Computed values

Calculations on rhombohedral Be2Rb3F8 in No. 166 with r²SCAN yield a magnetization M of 0.08 μ_B/atom. With r²SCAN, we obtain for orthorhombic Ga2Co3Fe3 in No. 47 a magnetization M of 1.51 μ_B/atom. With r2SCAN+U, we obtain for trigonal TiNpCaO6 in No. 163 a magnetization M of 0.11 μ_B/atom. With r²SCAN, we obtain for MnRh3Al2 in P4/mmm a magnetization M of 0.00 μ_B/atom. Calculations on orthorhombic RuAg3Br8 in No. 21 with r2SCAN+rVV10 yield a magnetization M of 0.00 μ_B/atom. With r²SCAN, we obtain for orthorhombic Am2O9P2 in No. 64 a magnetization M of 0.00 μ_B/atom. With r2SCAN+rVV10, we obtain for tetragonal CrRaS2 in No. 129 a magnetization M of 0.00 μ_B/atom. Calculations on monoclinic MnCaLiF6 in No. 15 with r2SCAN+U yield a magnetization M of 0.44 μ_B/atom. With r²SCAN, we obtain for K2MoH7 in C2/c a magnetization M of 0.10 μ_B/atom. Calculations on Rb3WH7 in Fmm2 with r²SCAN yield a magnetization M of 0.00 μ_B/atom. Calculations on orthorhombic MnMoTi3 in No. 63 with r²SCAN yield a magnetization M of 0.00 μ_B/atom. With r2SCAN+rVV10, we obtain for cubic Np3PaCs4S12 in No. 229 a magnetization M of 0.30 μ_B/atom. With r²SCAN, we obtain for pseudo-hollandite Cr5RbSe8 a magnetization M of 1.07 μ_B/atom. Calculations on triclinic TiGa2InBr6 in No. 2 with r2SCAN+U+rVV10 yield a magnetization M of 0.00 μ_B/atom. Calculations on triclinic V4OF11 in No. 2 with r2SCAN+U yield a magnetization M of 0.44 μ_B/atom. With r2SCAN+U, we obtain for TlMn3O8 in C2/m a magnetization M of 0.50 μ_B/atom.